Simulation summary

When trigonal Ga3Ni4Co2Nb3 in No. 164 (without spin polarization) is calculated with PBE, the E_form is -0.3 eV atom⁻¹.
When tetragonal PbSe in No. 129 is calculated with r²SCAN+rVV10, the E_form is -0.5 eV atom⁻¹. As measured, PbSe (Fm-3m) has a formation enthalpy of -102.9 kJ/mol, or -0.5332 eV/atom (298 K).
When monoclinic AlScTlF7 in No. 6 is calculated with r²SCAN+rVV10, the E_form is -3.7 eV atom⁻¹.
We ran r²SCAN on monoclinic FeLa3Sb6 in No. 12 and found that its E_form is -0.9 eV atom⁻¹.
When tetragonal VFePb2O6 in No. 99 is calculated with r²SCAN+U, the E_form is -1.8 eV atom⁻¹.
We ran r²SCAN+rVV10 on orthorhombic BiCaO2Br in No. 63 and found that its E_form is -2.2 eV atom⁻¹.
We ran r²SCAN on hexagonal ReTiBa2O6 in No. 194 and found that its E_form is -2.9 eV atom⁻¹.
We ran PBE on tetragonal MgY3H5 in No. 129 and found that its E_form is -0.6 eV atom⁻¹.